Formula & Space group & System & Functional & Result & experiment \\
\hline
titanite (CaTiSiO$_5$) & C2/c, No. 15 & - & r²SCAN+rVV10 & volumetric mass density 3.57 g/cm^3; E$_{coh}$ 6.65 eV/atom & density = 3.5 g/cm³ (titanite) \\
Ti$_4$SiC$_3$ & P6$_3$/mmc, No. 194 & - & r2SCAN & volumetric mass density 4.59 g/cm^3; formation energy with respect to competing phases -2 meV/atom; E$_{coh}$ 6.72 eV/atom; DOS at the Fermi level 0.35 per eV per atom & density = 4.59 g/cm³ (theoretical density from lattice parameters) \\
Sc$_3$Co$_8$Sn & P3m1, No. 156 & spin-paired calculation & r2SCAN & volumetric mass density 7.73 g/cm^3; E$_{coh}$ 4.46 eV/atom; DOS at the Fermi level 1.433 per eV per atom & - \\
Na$_2$ZrTeO$_6$ & P2$_1$/c, No. 14 & - & r²SCAN+rVV10 & volumetric mass density 5.09 g/cm^3; formation energy with respect to competing phases -40 meV/atom; E$_{coh}$ 5.09 eV/atom & - \\
anti-CdI2-type Ta$_2$C & - & - & r2SCAN & volumetric mass density 14.99 g/cm^3; E$_{coh}$ 8.54 eV/atom; DOS at the Fermi level 0.21 per eV per atom & density = 15.1 g/cm³ (298 K); Ta2C (hexagonal): cohesive energy = 8.58 eV per atom (atomization energy from thermochemical data at 298 K) \\
La$_3$PdIn & Pm$\bar{3}$m, No. 221 & - & r2SCAN & volumetric mass density 5.97 g/cm^3; formation energy with respect to competing phases 278 meV/atom; E$_{coh}$ 4.01 eV/atom; DOS at the Fermi level 1.18 per eV per atom & - \\
SrZn$_2$O$_3$ & Immm, No. 71 & - & r²SCAN+rVV10 & volumetric mass density 6.06 g/cm^3; formation energy with respect to competing phases 24 meV/atom; E$_{coh}$ 4.43 eV/atom & - \\
Na$_2$SiO$_3$ & Cmc2$_1$, No. 36 & - & r2SCAN & volumetric mass density 2.65 g/cm^3; formation energy with respect to competing phases -46 meV/atom; E$_{coh}$ 5.11 eV/atom & density = 2.614 g/cm³ \\